At the B3LYP-D4/C-PCM with no outer waters level, [Ga(C6H4O2)2(H2O)]⁻(aq) (trigonal bipyramidal, singlet, ligand bound by 4 phenolic O; ligand, in any protonation state: catecholate) shows a bond length r(O-H) at the H bearing the most positive charge of 0.973 Å, a zero-point energy (ZPE) of 521.8 kJ/mol and a Ga coordination number of 5. At the r2SCAN meta-GGA level, the R3m phase of InGaZnO4 with zirconium impurities occupying 6.25% of the gallium lattice sites (7.7×10²⁰ per cm³) (crystalline, separate Ga and Zn layers, periodic dopants (q = 0), undoped r2SCAN cell, w/o SOC) (remark: not checked against measurements) shows a no. of mobile electrons per dopant atom of 1. According to transition-state theory on HSE06-D3(BJ)//r2SCAN+rVV10, the reaction In(CH3)2* → InCH3* + CH3* (decomposition of an adsorbed fragment; the group's CH3 moves to a surface Ga atom that is three or more bonds from its site, and its In atom bonds to a surface N atom that is two bonds from its site) at two bonded surface atoms (Ga-H and N-In(CH3)2) on otherwise adsorbate-free GaN(10-10) surface (1.32 nm² supercell) (remark: r2SCAN+rVV10 missed its lab check on barriers; the surface rearranged as it relaxed) has a lg(k/s⁻¹) at 700 °C of 11.6, a lg(k/s⁻¹) at 900 °C of 11.7 and a lg(k/s⁻¹) at 1100 °C of 11.8. At the ωB97X-D3(BJ) level, gaseous S(O)H2⁻ (doublet, in loosely held pieces, anion of: dihydridooxosulfur) shows a harmonic normal-mode frequency no. 1 of 6 counted from the lowest of 220 cm⁻¹, a harmonic normal-mode frequency no. 2 of 6 counted from the lowest of 255 cm⁻¹, a harmonic normal-mode frequency no. 3 of 6 counted from the lowest of 469 cm⁻¹, a harmonic normal-mode frequency no. 4 of 6 counted from the lowest of 849 cm⁻¹, a harmonic normal-mode frequency no. 5 of 6 counted from the lowest of 2718 cm⁻¹ and a harmonic normal-mode frequency no. 6 of 6 counted from the lowest of 2977 cm⁻¹.